Computed values

crystal & space group & system & method & remark & result \\
\hline
MgGeBr$_4$ & R-3m & - & r2SCAN+rVV10 & - & compression modulus 20 GPa \\
Nb$_2$C(0001) & P-3m1 & - & r²SCAN & - & E$_{vac}$ − E$_F$ 4.62 eV \\
CrFeLi$_2$O$_4$ & C2/m & - & r2SCAN+U & the magnetic order is undecided & maximum atomic magnetic moment μ$_{max}$ 3.98 μ_B; saturation magnetization 0.33 T; lowest energy among non-FM spin configurations, referenced to FM -45 meV per magnetic atom \\
NiAs-type SnAu & - & - & r2SCAN+rVV10 & with most of the surface rearranged & elongation of the equilibrium morphology 1.05; flatness of the Wulff construction 1; Wulff-averaged surface energy 0.869 J/m2; formation energy of a 5 nm nanoparticle 0.014 eV atom⁻¹; Wulff crystal sphericity 0.98 \\
Ti$_2$La$_2$SiO$_9$ & P2$_1$/c & - & HSE06 & - & calculated minimum direct energy gap 5.07 eV; calculated fundamental gap including spin–orbit effects 5.06 eV \\
Zr$_6$N & P-31m & interstitial carbon ($\mathrm{C_{i}}$) & r²SCAN & - & binding energy E$_b$ of one inserted C atom 1.84 eV; ΔV on adding one C atom 6.0 Å³; change in the cell's net magnetic moment due to a single carbon interstitial 0.00 μ_B \\
SmInS3 & Pmc21 & - & r²SCAN & 4f levels left out & calculated band gap E$_g$ 1.77 eV \\
C$_2$N$_2$ & Pbca & - & CCSD(T) on pairs of molecules (with Hartree-Fock, MP2 and D4 for the rest) & - & lattice energy at the CCSD(T) level 35.7 kJ mol⁻¹ \\
LiVO$_5$As & P2$_1$/m & - & r2SCAN+U & the magnetic order is undecided & magnetic moment 0.12 μ_B/atom \\
NiCoB & Fmmm & - & r2SCAN+rVV10 & - & magnetic moment 0.00 μ_B/atom \\
ordered GaTe$_{0.25}$Se$_{0.75}$ & Cm & - & r²SCAN & - & atomic volume 27.4 Å³ per atom \\
CsK4CuAs2 & P63/mmc & - & r2SCAN+rVV10 & - & atomic volume 33.9 Å³ per atom \\
Al$_8$ScLa$_3$ & R3m & - & r²SCAN & - & elastic shear modulus 47 GPa; Young's modulus 117 GPa \\
HfTa2N & P4/nmm & dilute Ag solute & r²SCAN & - & silver heat of solution 1.13 eV; silver solution energy E$_{sol}$ at saturation 1.13 eV; misfit volume of Ag -2.1 Å³ \\
Li$_2$GeTe$_3$(112) & Cmc2$_1$ & - & r2SCAN+rVV10 & - & surface energy per unit area 0.37 J/m2 \\
La$_2$CaSb$_2$ & P4/mbm & - & r²SCAN & - & ρ 5.71 g/cm3; formation energy with respect to competing phases -6 meV per atom; E$_{coh}$ 4.28 eV atom⁻¹; density of states at the Fermi level 0.30 per eV per atom \\